Fm-3m SrO(100) on Fm-3m TbN(100), fit 2 / r2SCAN+rVV10 / work of separation 0.560 J/m² / shortest distance across 2.33 Å / interface dipole -1.27 eV
orthorhombic SrNbO3 (101) deposited on fcc Au (100), coincidence cell 2 / r2SCAN+rVV10 / work of separation 1.82 J/m² / shortest distance across 3.22 Å / contact potential -3.42 eV
Fm-3m Au(110) on I-42d ZnGeAs2(110) / r2SCAN+rVV10 (remark: this method failed a lab check: work of separation) / work of separation 1.46 J/m²
cubic Rb2S (110) deposited on tetragonal CuGaSe2 (110) / r2SCAN+rVV10 / work of separation 0.763 J/m² / shortest distance across 2.21 Å / interface dipole -2.21 eV
hexagonal Si3N4 (0001) deposited on cubic BeSe (111)B, coincidence cell 2 / r2SCAN+rVV10 / work of separation 2.06 J/m² / shortest distance across 1.81 Å / interface dipole 0.135 eV
cubic V3Sn (100) deposited on cubic TiC (100) / r2SCAN+rVV10 / work of separation 2.90 J/m² / shortest distance across 1.95 Å / contact potential -0.910 eV
bcc Na (110) deposited on orthorhombic IrGe (101) / r2SCAN+rVV10 / work of separation 1.69 J/m² / shortest distance across 2.83 Å / contact potential -2.14 eV
P42/nmc Nb4O5(100) on P-4m2 AlInP2(100) [zincblende (110)] / r2SCAN+rVV10 (remark: this method failed a lab check: work of separation) / work of separation 2.25 J/m²